## Eu2O2S in P-3m1, trigonal, (10-11) surface plane, 5.9-Å-thick slab
DFT (PBEsol) results
net moment: 2.40 μB/atom

## Fe2Pt2Ni3 in C2/m, monoclinic
v2-sregTM results
net moment: 1.18 μB/atom

## UNi2As2 in P4/nmm, tetragonal, (100) surface plane, 8.3-Å-thick slab
DFT-LDA results
net moment: 0.39 μB/atom

## NiF3 in R-3, rhombohedral, (11-20) surface plane, 12.0-Å-thick slab
HISS results
net moment: 0.25 μB/atom

## Mn2IrSi in F-43m, cubic, (110) surface plane, 4.1-Å-thick slab
HSE06 hybrid DFT results
net moment: 2.24 μB/atom

## Zr4CrZn3 in P4/mmm, tetragonal, (110) surface plane, 6.9-Å-thick slab
HISS results
remark: doubtful
net moment: 0.05 μB/atom

## Co5Pt2 in C2/m, monoclinic
DFT (PBEsol) results
net moment: 1.33 μB/atom

## Nb5Mo4Co in P4/mmm, tetragonal, (110) surface plane, 6.8-Å-thick slab
r2SCAN meta-GGA results
net moment: 0.14 μB/atom